Relaxed structures from a DFT study of Al3Sc (Pm-3m); L12 structure, in uniaxial strain normal to (110)

They can include metastable forms, forms that only their symmetry keeps from distorting, and reference structures, such as a clean host or a free molecule. Many lattices were held, and may come from another functional.

The crystal (Al3Sc), relaxed in r2SCAN with its uniaxial tensile strain held at 1.2% and no other strain:
{"group": "Cmmm", "cell": {"a": 5.774, "b": 5.843, "c": 4.083}, "sites": [["Al", "2b", 0, 0.5, 0], ["Al", "4f", 0.25, 0.25, 0.5], ["Sc", "2a", 0, 0, 0]]}

The crystal (Al3Sc), relaxed in r2SCAN with its uniaxial tensile strain held at 3% and no other strain:
{"group": "Cmmm", "cell": {"a": 5.774, "b": 5.947, "c": 4.083}, "sites": [["Al", "2b", 0, 0.5, 0], ["Al", "4f", 0.25, 0.25, 0.5], ["Sc", "2a", 0, 0, 0]]}

The crystal (Al3Sc), relaxed in r2SCAN with its uniaxial tensile strain held at 6% and no other strain:
{"group": "Cmmm", "cell": {"a": 5.774, "b": 6.12, "c": 4.083}, "sites": [["Al", "2b", 0, 0.5, 0], ["Al", "4f", 0.25, 0.25, 0.5], ["Sc", "2a", 0, 0, 0]]}

The crystal (Al3Sc), relaxed in r2SCAN with its uniaxial tensile strain held at 9% and no other strain:
{"group": "Cmmm", "cell": {"a": 5.774, "b": 6.294, "c": 4.083}, "sites": [["Al", "2b", 0, 0.5, 0], ["Al", "4f", 0.25, 0.25, 0.5], ["Sc", "2a", 0, 0, 0]]}

The crystal (Al3Sc), relaxed in r2SCAN with its uniaxial tensile strain held at 12% and no other strain:
{"group": "Cmmm", "cell": {"a": 5.774, "b": 6.467, "c": 4.083}, "sites": [["Al", "2b", 0, 0.5, 0], ["Al", "4f", 0.25, 0.25, 0.5], ["Sc", "2a", 0, 0, 0]]}

The crystal (Al3Sc), relaxed in r2SCAN with its uniaxial tensile strain held at 15% and no other strain:
{"group": "Cmmm", "cell": {"a": 5.774, "b": 6.64, "c": 4.083}, "sites": [["Al", "2b", 0, 0.5, 0], ["Al", "4f", 0.25, 0.25, 0.5], ["Sc", "2a", 0, 0, 0]]}

The crystal (Al3Sc), relaxed in r2SCAN with its uniaxial tensile strain held at 18% and no other strain:
{"group": "Cmmm", "cell": {"a": 5.774, "b": 6.813, "c": 4.083}, "sites": [["Al", "2b", 0, 0.5, 0], ["Al", "4f", 0.25, 0.25, 0.5], ["Sc", "2a", 0, 0, 0]]}

The crystal (Al3Sc), relaxed in r2SCAN with its uniaxial tensile strain held at 21% and no other strain:
{"group": "Cmmm", "cell": {"a": 5.774, "b": 6.986, "c": 4.083}, "sites": [["Al", "2b", 0, 0.5, 0], ["Al", "4f", 0.25, 0.25, 0.5], ["Sc", "2a", 0, 0, 0]]}

The crystal (Al3Sc), relaxed in r2SCAN with its uniaxial tensile strain held at 24% and no other strain:
{"group": "Cmmm", "cell": {"a": 5.774, "b": 7.16, "c": 4.083}, "sites": [["Al", "2b", 0, 0.5, 0], ["Al", "4f", 0.25, 0.25, 0.5], ["Sc", "2a", 0, 0, 0]]}

The crystal (Al3Sc), relaxed in r2SCAN with its uniaxial tensile strain held at 27% and no other strain:
{"group": "Cmmm", "cell": {"a": 5.774, "b": 7.333, "c": 4.083}, "sites": [["Al", "2b", 0, 0.5, 0], ["Al", "4f", 0.25, 0.25, 0.5], ["Sc", "2a", 0, 0, 0]]}

The crystal (Al3Sc), relaxed in r2SCAN with its uniaxial tensile strain held at 30% and no other strain:
{"group": "Cmmm", "cell": {"a": 5.774, "b": 7.506, "c": 4.083}, "sites": [["Al", "2b", 0, 0.5, 0], ["Al", "4f", 0.25, 0.25, 0.5], ["Sc", "2a", 0, 0, 0]]}

The crystal (Al3Sc), relaxed in r2SCAN with its uniaxial tensile strain held at 33% and no other strain:
{"group": "Cmmm", "cell": {"a": 5.774, "b": 7.679, "c": 4.083}, "sites": [["Al", "2b", 0, 0.5, 0], ["Al", "4f", 0.25, 0.25, 0.5], ["Sc", "2a", 0, 0, 0]]}

The crystal (Al3Sc), relaxed in r2SCAN with its uniaxial tensile strain held at 36% and no other strain:
{"group": "Cmmm", "cell": {"a": 5.774, "b": 7.853, "c": 4.083}, "sites": [["Al", "2b", 0, 0.5, 0], ["Al", "4f", 0.25, 0.25, 0.5], ["Sc", "2a", 0, 0, 0]]}

The crystal (Al3Sc), relaxed in r2SCAN with its uniaxial tensile strain held at 39% and no other strain:
{"group": "Cmmm", "cell": {"a": 5.774, "b": 8.026, "c": 4.083}, "sites": [["Al", "2b", 0, 0.5, 0], ["Al", "4f", 0.25, 0.25, 0.5], ["Sc", "2a", 0, 0, 0]]}

The crystal (Al3Sc), relaxed in r2SCAN with its uniaxial tensile strain held at 42% and no other strain:
{"group": "Cmmm", "cell": {"a": 5.774, "b": 8.199, "c": 4.083}, "sites": [["Al", "2a", 0, 0, 0], ["Al", "4f", 0.25, 0.25, 0.5], ["Sc", "2b", 0, 0.5, 0]]}

The crystal (Al3Sc), relaxed in PBEsol with its uniaxial tensile strain held at 1.2% and no other strain:
{"group": "Cmmm", "cell": {"a": 5.76, "b": 5.829, "c": 4.073}, "sites": [["Al", "2b", 0, 0.5, 0], ["Al", "4f", 0.25, 0.25, 0.5], ["Sc", "2a", 0, 0, 0]]}

The crystal (Al3Sc), relaxed in PBEsol with its uniaxial tensile strain held at 3% and no other strain:
{"group": "Cmmm", "cell": {"a": 5.76, "b": 5.932, "c": 4.073}, "sites": [["Al", "2b", 0, 0.5, 0], ["Al", "4f", 0.25, 0.25, 0.5], ["Sc", "2a", 0, 0, 0]]}

The crystal (Al3Sc), relaxed in PBEsol with its uniaxial tensile strain held at 6% and no other strain:
{"group": "Cmmm", "cell": {"a": 5.76, "b": 6.105, "c": 4.073}, "sites": [["Al", "2b", 0, 0.5, 0], ["Al", "4f", 0.25, 0.25, 0.5], ["Sc", "2a", 0, 0, 0]]}

The crystal (Al3Sc), relaxed in PBEsol with its uniaxial tensile strain held at 9% and no other strain:
{"group": "Cmmm", "cell": {"a": 5.76, "b": 6.278, "c": 4.073}, "sites": [["Al", "2b", 0, 0.5, 0], ["Al", "4f", 0.25, 0.25, 0.5], ["Sc", "2a", 0, 0, 0]]}

The crystal (Al3Sc), relaxed in PBEsol with its uniaxial tensile strain held at 12% and no other strain:
{"group": "Cmmm", "cell": {"a": 5.76, "b": 6.451, "c": 4.073}, "sites": [["Al", "2b", 0, 0.5, 0], ["Al", "4f", 0.25, 0.25, 0.5], ["Sc", "2a", 0, 0, 0]]}

The crystal (Al3Sc), relaxed in PBEsol with its uniaxial tensile strain held at 15% and no other strain:
{"group": "Cmmm", "cell": {"a": 5.76, "b": 6.623, "c": 4.073}, "sites": [["Al", "2b", 0, 0.5, 0], ["Al", "4f", 0.25, 0.25, 0.5], ["Sc", "2a", 0, 0, 0]]}

The crystal (Al3Sc), relaxed in PBEsol with its uniaxial tensile strain held at 18% and no other strain:
{"group": "Cmmm", "cell": {"a": 5.76, "b": 6.796, "c": 4.073}, "sites": [["Al", "2b", 0, 0.5, 0], ["Al", "4f", 0.25, 0.25, 0.5], ["Sc", "2a", 0, 0, 0]]}

The crystal (Al3Sc), relaxed in PBEsol with its uniaxial tensile strain held at 21% and no other strain:
{"group": "Cmmm", "cell": {"a": 5.76, "b": 6.969, "c": 4.073}, "sites": [["Al", "2b", 0, 0.5, 0], ["Al", "4f", 0.25, 0.25, 0.5], ["Sc", "2a", 0, 0, 0]]}

The crystal (Al3Sc), relaxed in PBEsol with its uniaxial tensile strain held at 24% and no other strain:
{"group": "Cmmm", "cell": {"a": 5.76, "b": 7.142, "c": 4.073}, "sites": [["Al", "2b", 0, 0.5, 0], ["Al", "4f", 0.25, 0.25, 0.5], ["Sc", "2a", 0, 0, 0]]}

The crystal (Al3Sc), relaxed in PBEsol with its uniaxial tensile strain held at 27% and no other strain:
{"group": "Cmmm", "cell": {"a": 5.76, "b": 7.315, "c": 4.073}, "sites": [["Al", "2b", 0, 0.5, 0], ["Al", "4f", 0.25, 0.25, 0.5], ["Sc", "2a", 0, 0, 0]]}

The crystal (Al3Sc), relaxed in PBEsol with its uniaxial tensile strain held at 30% and no other strain:
{"group": "Cmmm", "cell": {"a": 5.76, "b": 7.487, "c": 4.073}, "sites": [["Al", "2b", 0, 0.5, 0], ["Al", "4f", 0.25, 0.25, 0.5], ["Sc", "2a", 0, 0, 0]]}

The crystal (Al3Sc), relaxed in PBEsol with its uniaxial tensile strain held at 33% and no other strain:
{"group": "Cmmm", "cell": {"a": 5.76, "b": 7.66, "c": 4.073}, "sites": [["Al", "2b", 0, 0.5, 0], ["Al", "4f", 0.25, 0.25, 0.5], ["Sc", "2a", 0, 0, 0]]}

The crystal (Al3Sc), relaxed in PBEsol with its uniaxial tensile strain held at 36% and no other strain:
{"group": "Cmmm", "cell": {"a": 5.76, "b": 7.833, "c": 4.073}, "sites": [["Al", "2b", 0, 0.5, 0], ["Al", "4f", 0.25, 0.25, 0.5], ["Sc", "2a", 0, 0, 0]]}

The crystal (Al3Sc), relaxed in PBEsol with its uniaxial tensile strain held at 39% and no other strain:
{"group": "Cmmm", "cell": {"a": 5.76, "b": 8.006, "c": 4.073}, "sites": [["Al", "2b", 0, 0.5, 0], ["Al", "4f", 0.25, 0.25, 0.5], ["Sc", "2a", 0, 0, 0]]}

The crystal (Al3Sc), relaxed in PBEsol with its uniaxial tensile strain held at 42% and no other strain:
{"group": "Cmmm", "cell": {"a": 5.76, "b": 8.179, "c": 4.073}, "sites": [["Al", "2a", 0, 0, 0], ["Al", "4f", 0.25, 0.25, 0.5], ["Sc", "2b", 0, 0.5, 0]]}

The crystal (Al3Sc), relaxed in RPBE with its uniaxial tensile strain held at 1.2% and no other strain:
{"group": "Cmmm", "cell": {"a": 5.849, "b": 5.919, "c": 4.136}, "sites": [["Al", "2b", 0, 0.5, 0], ["Al", "4f", 0.25, 0.25, 0.5], ["Sc", "2a", 0, 0, 0]]}

The crystal (Al3Sc), relaxed in RPBE with its uniaxial tensile strain held at 3% and no other strain:
{"group": "Cmmm", "cell": {"a": 5.849, "b": 6.024, "c": 4.136}, "sites": [["Al", "2b", 0, 0.5, 0], ["Al", "4f", 0.25, 0.25, 0.5], ["Sc", "2a", 0, 0, 0]]}

The crystal (Al3Sc), relaxed in RPBE with its uniaxial tensile strain held at 6% and no other strain:
{"group": "Cmmm", "cell": {"a": 5.849, "b": 6.2, "c": 4.136}, "sites": [["Al", "2b", 0, 0.5, 0], ["Al", "4f", 0.25, 0.25, 0.5], ["Sc", "2a", 0, 0, 0]]}

The crystal (Al3Sc), relaxed in RPBE with its uniaxial tensile strain held at 9% and no other strain:
{"group": "Cmmm", "cell": {"a": 5.849, "b": 6.375, "c": 4.136}, "sites": [["Al", "2b", 0, 0.5, 0], ["Al", "4f", 0.25, 0.25, 0.5], ["Sc", "2a", 0, 0, 0]]}

The crystal (Al3Sc), relaxed in RPBE with its uniaxial tensile strain held at 12% and no other strain:
{"group": "Cmmm", "cell": {"a": 5.849, "b": 6.551, "c": 4.136}, "sites": [["Al", "2b", 0, 0.5, 0], ["Al", "4f", 0.25, 0.25, 0.5], ["Sc", "2a", 0, 0, 0]]}

The crystal (Al3Sc), relaxed in RPBE with its uniaxial tensile strain held at 15% and no other strain:
{"group": "Cmmm", "cell": {"a": 5.849, "b": 6.726, "c": 4.136}, "sites": [["Al", "2b", 0, 0.5, 0], ["Al", "4f", 0.25, 0.25, 0.5], ["Sc", "2a", 0, 0, 0]]}

The crystal (Al3Sc), relaxed in RPBE with its uniaxial tensile strain held at 18% and no other strain:
{"group": "Cmmm", "cell": {"a": 5.849, "b": 6.902, "c": 4.136}, "sites": [["Al", "2b", 0, 0.5, 0], ["Al", "4f", 0.25, 0.25, 0.5], ["Sc", "2a", 0, 0, 0]]}

The crystal (Al3Sc), relaxed in RPBE with its uniaxial tensile strain held at 21% and no other strain:
{"group": "Cmmm", "cell": {"a": 5.849, "b": 7.077, "c": 4.136}, "sites": [["Al", "2b", 0, 0.5, 0], ["Al", "4f", 0.25, 0.25, 0.5], ["Sc", "2a", 0, 0, 0]]}

The crystal (Al3Sc), relaxed in RPBE with its uniaxial tensile strain held at 24% and no other strain:
{"group": "Cmmm", "cell": {"a": 5.849, "b": 7.253, "c": 4.136}, "sites": [["Al", "2b", 0, 0.5, 0], ["Al", "4f", 0.25, 0.25, 0.5], ["Sc", "2a", 0, 0, 0]]}

The crystal (Al3Sc), relaxed in RPBE with its uniaxial tensile strain held at 27% and no other strain:
{"group": "Cmmm", "cell": {"a": 5.849, "b": 7.428, "c": 4.136}, "sites": [["Al", "2b", 0, 0.5, 0], ["Al", "4f", 0.25, 0.25, 0.5], ["Sc", "2a", 0, 0, 0]]}

The crystal (Al3Sc), relaxed in RPBE with its uniaxial tensile strain held at 30% and no other strain:
{"group": "Cmmm", "cell": {"a": 5.849, "b": 7.603, "c": 4.136}, "sites": [["Al", "2b", 0, 0.5, 0], ["Al", "4f", 0.25, 0.25, 0.5], ["Sc", "2a", 0, 0, 0]]}

The crystal (Al3Sc), relaxed in RPBE with its uniaxial tensile strain held at 33% and no other strain:
{"group": "Cmmm", "cell": {"a": 5.849, "b": 7.779, "c": 4.136}, "sites": [["Al", "2b", 0, 0.5, 0], ["Al", "4f", 0.25, 0.25, 0.5], ["Sc", "2a", 0, 0, 0]]}

The crystal (Al3Sc), relaxed in RPBE with its uniaxial tensile strain held at 36% and no other strain:
{"group": "Cmmm", "cell": {"a": 5.849, "b": 7.954, "c": 4.136}, "sites": [["Al", "2b", 0, 0.5, 0], ["Al", "4f", 0.25, 0.25, 0.5], ["Sc", "2a", 0, 0, 0]]}

The crystal (Al3Sc), relaxed in RPBE with its uniaxial tensile strain held at 39% and no other strain:
{"group": "Cmmm", "cell": {"a": 5.849, "b": 8.13, "c": 4.136}, "sites": [["Al", "2b", 0, 0.5, 0], ["Al", "4f", 0.25, 0.25, 0.5], ["Sc", "2a", 0, 0, 0]]}

The crystal (Al3Sc), relaxed in RPBE with its uniaxial tensile strain held at 42% and no other strain:
{"group": "Cmmm", "cell": {"a": 5.849, "b": 8.305, "c": 4.136}, "sites": [["Al", "2a", 0, 0, 0], ["Al", "4f", 0.25, 0.25, 0.5], ["Sc", "2b", 0, 0.5, 0]]}
